compound	case	method	remark	result
surface reaction NH₃_ads → NH₂_ads + H_ads on Mo(321) with 6.3 × 10¹⁴ cm⁻² of preadsorbed I	1.11 nm² cell	harmonic transition-state theory on RPBE//rev-vdW-DF2	the barrier may be too high, as the path starts above the reactants' lowest state; the layer rearranges into a higher form than its reference, and a lower one may exist; any barrier to entering the layer is left out	log10 of the reactive sticking coefficient at 300 °C, neglecting site blocking by the layer -10.6
reaction chd* → cyclo[CH2CHCHCHCHCH]* + H* on Ru(0001) precovered with 3.1 Me-amd per nm²	1.59 nm² cell, Me-amd: N,N'-dimethylacetamidinate, chd: 1,3-cyclohexadiene	harmonic transition-state theory on RPBE//rev-vdW-DF2	any barrier to entering the layer is left out; may be too fast, as any rise to the separated fragments isn't counted	log10 of the reactive sticking coefficient at 300 °C, neglecting site blocking by the layer -36.1
the reaction Rh(acac)(CO)2* → Rh(acac)(CO)* + CO* on Rh(211) precovered with 1.7 acac per nm²	1.78 nm² cell, acac: acetylacetonate	harmonic transition-state theory on rev-vdW-DF2	this method missed its lab check on clean surfaces' barriers; any barrier to entering the layer is left out; may be too fast, as any rise to the separated fragments isn't counted	log10 of the reactive sticking coefficient at 300 °C, neglecting site blocking by the layer 0.0
conversion of adsorbed Ir(acac)(CO)₂ into Ir(CH₃C(O)CC(CH₃)O)(CO)₂* and H* on Ir(211) pre-covered with 4.4 Al atoms nm⁻²	1.82 nm² cell, acac: acetylacetonate	harmonic transition-state theory on r2SCAN+rVV10//rev-vdW-DF2	the same calculation in rev-vdW-DF2 missed its lab check on clean surfaces' barriers; only an estimate, as no saddle converged; may be too fast, as any rise to the separated fragments isn't counted	reactive sticking coefficient at 300 °C (log10) 0.0